Task: estimate the HSE06 result for InGaSe₂ (space group Cm).
Answer: computed lowest direct band-gap energy E_dir 1.137 eV